DFT results

Compound	Space group	Method	DOS within ~0.2 eV of EF [states/eV per atom]
monoclinic ordered NiGe0.25Si0.75	#6	DFT (PBEsol)	0.266